Computed values

Calculations on InBaRb2Sb2 (Pmc2_1) with r²SCAN+rVV10 yield a Fermi-level density of states of 0.25 per eV per atom.

Calculations on YLaSi (I4/mmm) with r2SCAN meta-GGA yield a Bader partial charge averaged over La sites of 1.24 e, a Bader partial charge averaged over Y sites of 0.97 e and a Bader partial charge averaged over Si sites of -2.21 e.

With r²SCAN+rVV10, we obtain for UTm2Cs2Se6 (C2/m) a minimum Tm–Se interatomic distance of 2.83 Å, a minimum U–Se interatomic distance of 2.84 Å and a minimum Cs–Se interatomic distance of 3.58 Å.

Calculations on Ga7Au4La3 (C2/m) with r2SCAN meta-GGA yield a volume-normalised absorption cross-section of a small spherical particle in water over 400–700 nm of 18 μm²/μm³ and a volume-normalised absorption cross-section of a small spherical particle in water over 700–1350 nm of 3.8 μm²/μm³.

Calculations on CoLa5Si2 (Pbam) with r2SCAN meta-GGA yield a R at λ = 450 nm of 53 %, a R at λ = 550 nm of 52 %, a R at λ = 633 nm of 51 % and a R at λ = 650 nm of 50 %.

Calculations on Sr8V6O19 (C2) with r²SCAN+U yield a C46 of -2.3 GPa.

With r²SCAN+rVV10, we obtain for Sn2Ti2ZnO7 (C2/c) an enthalpy of formation of -2.30 eV/atom.

With r2SCAN meta-GGA, we obtain for Au4Y5La (P4/mmm) a L* (CIELAB colour) of 78, a CIELAB a* of 3, a CIELAB b* (+ yellow, − blue) of 11 and a colour coordinate C* (CIELAB) of 11.

Calculations on CuRhNi14 (Amm2) with r2SCAN meta-GGA yield a saturation magnetic polarisation Js of 0.73 T and a spin polarisation P(EF) of -76 %.

Calculations on LaScB2O6 (R-3) with r2SCAN meta-GGA yield a rate of change of the band gap with pressure of 44.7 meV/GPa, a calculated band-gap deformation potential dE_g/d ln V of -6.12 eV and a hydrostatic bulk modulus of 137 GPa.

With r2SCAN meta-GGA, we obtain for PuYbBa2O6 (C2/m) a magnetization M of 0.40 μB per atom.

Calculations on D03 WTa3 with r2SCAN meta-GGA yield a Re εr at 633 nm wavelength of -0.22 and an imaginary relative permittivity (2nk) at 633 nm of 13.